Calculated properties

Task: estimate the r2SCAN+D3(BJ)-ATM result for a sheet of InGa5Te3Se3 (remark: doubtful).
Answer: valence band maximum below the vacuum level 5.43 eV

Q: What does hybrid DFT (HSE06) give for a neutral Zr-on-Ca antisite defect (Zr_Ca) in cubic Ca6ZrSe8 [No. 225] (30-atom cell, from the pure elements) (remark: doubtful: it includes the strain energy of another functional's geometry)?
A: The defect formation energy is 2.58 eV.

Task: estimate the DFT-PBEsol result for a Nb substitutional on Ta (Nb_Ta) in hexagonal Ta2RhAl3 [No. 194] (1 in 12).
Answer: substitutional energy -0.14 eV

Q: What does r2SCAN+rVV10 give for Na substituting for Ga in GaS [R-3m] (1 in 14)?
A: The length of lattice vector a is 3.636 angstrom, the cell length c is 22.55 angstrom, the average nearest-neighbor distance at the 4-coordinate dopant site is 2.884 angstrom and the relative change in mean atomic volume is -0.427 %.

Q: What does HISS give for WPd5Cu4 [P4/mmm]?
A: The calculated energy gap is 0.00 eV.

Task: estimate the rMS-RPBEl result for a neutral Rh-on-Al antisite defect (Rh_Al) in rhombohedral Ca2RhAl3 [No. 166] (24-atom cell, from the pure elements) (remark: doubtful: it includes the strain energy of another functional's geometry).
Answer: defect formation energy -0.63 eV

Task: estimate the DFT-PBEsol result for cubic SrMgLaIn (110) [No. 216] (8.4 Å film).
Answer: work function Φ 3.27 eV

Task: estimate the HSEsol result for orthorhombic Rb2AgTaS4 (010) [No. 70] (10.1 Å film).
Answer: calculated minimum direct energy gap 2.708 eV

Q: What does DFT-PBEsol give for the (11-20) surface of FeCo2Ni2 [R3m] (7.4 Å film)?
A: The mean density of states in a window of roughly ±0.2 eV centred on EF is 1.278 states/eV per atom, the spin polarisation in the vicinity of the Fermi level is -70.84 % and the largest on-site spin moment is 2.920 μB.

Q: What does DFT (LDA) give for monoclinic Au8In (100) [No. 12] (8.6 Å film) (remark: doubtful)?
A: The mean density of states in a window of roughly ±0.2 eV centred on EF is 0.324 states/eV per atom.

Task: estimate the hybrid DFT (HSE06) result for SrPbZr3O8 [Cm].
Answer: Debye temperature from elastic constants 366.3 K

Task: estimate the hybrid DFT (HSE06) result for a Hg substitutional on Cd (Hg_Cd) in chalcopyrite CdSiAs2 (1 in 10) (remark: doubtful: it includes the strain energy of another functional's geometry).
Answer: substitutional energy 0.53 eV

Q: What does r2SCAN+rVV10 give for monoclinic Hf2Ni3Cu4 (001) [No. 12] (6.0 Å film)?
A: The mean density of states in a window of roughly ±0.2 eV centred on EF is 0.772 states/eV per atom.

Task: estimate the DFT (r2SCAN) result for tetragonal ordered KCaAs0.75P0.25 [No. 107].
Answer: E_form -1.02 eV atom⁻¹

Q: What does HISS+SOC give for tetragonal ordered Hg0.4Zn0.6S0.8Se0.2 (100) [No. 119] (3.9 Å film)?
A: The calculated minimum direct energy gap is 3.089 eV.

Q: What does DFT-PBEsol give for Ba2Sr6Au [Fm-3m]?
A: The atomic volume is 50.1 Å^3/atom.